First-principles data

Calculations on CaCl₂Hg (No. 166) with PBEsol yield an elastic constant C13 of 3.32 GPa, an elastic constant C33 of 7.78 GPa, an elastic constant C44 of 1.61 GPa, a Poisson's ratio (Hill average) of 0.271, a longitudinal speed of sound in a polycrystal of 1.887 km/s and a transverse speed of sound in a polycrystal of 1.058 km/s.
Calculations on Al₇N₂P₅ (No. 160) with SevenNet-l3i5 (machine-learned potential) (remark: without LO-TO splitting) yield a highest zone-center phonon frequency of 701 cm⁻¹.
With HSE06, we obtain for 1T-MnSe2 (P-3m1) (+1.5% biaxial strain in the (0001) plane) a density of states within about 0.2 eV of the Fermi level of 0.244 states/eV per atom, a spin polarisation near the Fermi level of 86.88 % and a largest spin moment on one atom of 3.826 μB. In the lab, unstrained MnSe2 (cubic, Pa-3) shows an ordered moment of 5 μB (for Mn, 4.2 K).
With PBEsol, we obtain for Zr3CN2 (P-3m1) a bulk modulus of 257 GPa.
With v2-sregTM, we obtain for Ag2CdPbS2Se2 (Fmm2) (+1.2% shear strain between [100] and [010]) a density of states within about 0.2 eV of the Fermi level of 0.110 states/eV per atom.
With SCAN, we obtain for Hg₄Se₃Te (No. 160) (+2.4% biaxial strain parallel to (112̄0), zero out-of-plane strain) a calculated band gap of 0.00 eV.
With GAM, we obtain for Co₄Mn₃Zn (No. 166) a density of states within about 0.2 eV of the Fermi level of 1.058 states/eV per atom, a spin polarisation near the Fermi level of -56.70 % and a largest spin moment on one atom of 3.278 μB.
With PBEsol, we obtain for Cu₃O₄U (No. 139) (remark: doubtful) a density of states within about 0.2 eV of the Fermi level of 0.373 states/eV per atom and a spin polarisation near the Fermi level of 82.96 %.
Calculations on AgW₅ (No. 65) (+1% equibiaxial strain in (001)) with r2SCAN+D3(BJ)+SOC yield a calculated band gap of 0.00 eV.
Calculations on Te₅Tl₂ (No. 87) with r2SCAN yield a calculated smallest direct gap of 0.431 eV.
With OFR2, we obtain for Ge₂SiTa₃Ti₃ (No. 189) a density of states within about 0.2 eV of the Fermi level of 0.802 states/eV per atom.
Calculations on Pd3Au (Cmmm) with TM yield a density of states within about 0.2 eV of the Fermi level of 1.423 states/eV per atom.
Calculations on Al₃As₂InSb₂ (No. 160) with r2SCAN yield a density of 4.450 g/cm³, a mean distance to the nearest neighbour of 2.539 Å, a lattice constant a of 4.268 Å, a lattice constant c of 41.80 Å and a mean distance from the Al site to its 4 nearest neighbours of 2.593 Å.
Calculations on C₇Ge (No. 215) with LDA+SOC (remark: doubtful: it includes the strain energy of another functional's geometry) yield an energy of mixing from Ge and C in the Fd-3m structure of 737.2 meV/atom.
Calculations on Al₂C₄Mo₃V₃ (No. 156) with r2SCAN yield a formation energy of -0.33 eV per atom.
With r2SCAN, we obtain for Se₃TeZn₄ (No. 215) a mean lattice thermal conductivity at 300 K of 13.02 W/(m K) and a mean lattice thermal conductivity at 300 K with a single isotope of each element of 13.58 W/(m K).
With r2SCAN, we obtain for AlHfPtRh (No. 119) a volume of 15.7 Å³ per atom.
With PBEsol, we obtain for CdCuY (No. 107) an elastic constant C13 of 68.75 GPa, an elastic constant C33 of 98.11 GPa, an elastic constant C44 of 36.62 GPa, a Drude plasma energy (mean over directions) of 4.860 eV, a Drude plasma energy (in the basal plane) of 4.938 eV and a Drude plasma energy (along c) of 4.699 eV.
Calculations on Nb2Mo2CN3 (P2/m) with SevenNet-0 (machine-learned potential) yield a bulk modulus of 184 GPa.
With PBEsol, we obtain for Ca₂Mg₃Pd (No. 166) a bulk modulus of 42 GPa.
With r2SCAN, we obtain for BaMgTe2 (R-3m) a hole mass (harmonic mean over directions) of 0.344 m_e.
Calculations on K₄Sb₂Zn (No. 166) with vdW-DF2 yield a calculated band gap of 0.63 eV.
With rev-vdW-DF2, we obtain for VMoSSe3 (P3m1) (on the lattice of TaMoSSe3) a calculated band gap of 0.00 eV.
Calculations on BiRbSeTe (No. 160) with r2SCAN yield a volume of 35.6 Å³ per atom.
With PET-OMat-S+D3(BJ) (machine-learned potential), we obtain for Bi₂S₂Te (No. 12) (+1.5% uniaxial strain parallel to [100]) an energy relative to the unstrained cell of 0.819 meV/atom and a uniaxial stress, positive in tension of 0.636 GPa.
Calculations on N₂TiZn (No. 122) with PBEsol+DMFT yield a largest lasting moment of a d shell in the paramagnet of 0.000 μB and a largest instantaneous moment of a d shell of 1.339 μB.
Calculations on ILaTe (No. 129) with QSGW yield a calculated smallest direct gap of 1.612 eV.
With PBEsol, we obtain for AuBaSrZn (No. 160) a formation energy of -0.44 eV per atom.
Calculations on Al₂GaN₃ (No. 71) (-1.6% uniaxial strain parallel to [010]) with r2SCAN yield a volume of 8.6 Å³ per atom.
With rVV10, we obtain for CdPbTe₂ (No. 156) (remark: without LO-TO splitting) a highest zone-center phonon frequency of 157 cm⁻¹.
With PET-MAD-S 1.6 (machine-learned potential), we obtain for CNZr₂ (No. 58) a volume of 12.6 Å³ per atom.
With PBEsol, we obtain for Nb₂Si₂Ta (No. 127) a density of states within about 0.4 eV of the Fermi level of 0.551 states/eV per atom, a shear modulus (Hill average) of 125.2 GPa, a Young's modulus (Hill average) of 313.8 GPa, an elastic constant C11 of 380.0 GPa, an elastic constant C12 of 145.7 GPa and an elastic constant C13 of 137.8 GPa.